DFT results

With LDA, we obtain for a 2D sheet of monoclinic Cl3Y [C2/m] (2 layers thick) (remark: doubtful) a mean electron mass of 1.36 m_e. Calculations on the (0001) surface of InGaO3 [R-3] (9.4 Å film) with PBE0@PBE yield an ionization energy of 8.05 eV. With GGA-PBEsol, we obtain for a neutral Ru vacancy in RuO2 [P42/mnm] (24-atom cell, O-rich) a defect formation energy of -0.56 eV. With r2SCAN+SOC, we obtain for orthorhombic GeIrPtSi (110) [Pmc2_1] (9.3 Å thick film) (remark: doubtful: it includes the strain energy of another functional's geometry) a surface energy of 1.51 J/m2. With GGA-PBE, we obtain for monoclinic PdPtS2 [P2/m] a volume of 19.2 Å³/atom. With Stillinger-Weber (force field), we obtain for Cd2Zn8TeS5Se4 [Pm] a volume of 22.8 Å³/atom. With GGA-PBEsol, we obtain for monoclinic Mo5Ti2 (001) [C2/m] (13.9 Å thick film) a density of states within about 0.2 eV of the Fermi level of 0.988 states/eV per atom. With MACE-MPA-0 (machine-learned potential), we obtain for tetragonal GeHf2Ni2Si [P-4m2] a volume of 16.4 Å³/atom. With GGA-PBE, we obtain for Cs2MgCdBr6 [P-3m1] an energy of formation of -1.73 eV/atom. Calculations on monoclinic BaIP (010) [Cc] (5.1 Å thick film) with revPBE+D3(BJ) (remark: doubtful: the cells may differ in a second way, such as a distortion that only some of them made, so their differences needn't come from the stated change) yield an electron affinity of 2.51 eV. With GGA-PBE, we obtain for a (110)-oriented slab of AgLi (approximately 11 Å thick) a density of states within about 0.2 eV of the Fermi level of 0.310 states/eV per atom. With PBE+D3(BJ), we obtain for a sheet of InGa3Se4 (remark: doubtful: it includes the strain energy of another functional's geometry) an energy of mixing from InSe and GaSe as such sheets of 12.23 meV/atom. Calculations on cubic Li2S (110) (8.1 Å thick film) with RPBE yield an electron affinity of 1.22 eV. With LDA, we obtain for tetragonal Al2NiRu (110) [P4/mmm] (8.4 Å thick film) a work function of 4.90 eV. With rSCAN, we obtain for monoclinic As5Ga2In4P [Cm] (remark: doubtful: it includes the strain energy of another functional's geometry) an energy of mixing from In2GaP3 and In2GaAs3 in the Imm2 structure of 5.652 meV/atom. Calculations on pyrite-type As2Ni (001) [Pa-3] (5.8 Å thick film) with GGA-PBE (remark: doubtful) yield a work function of 4.75 eV.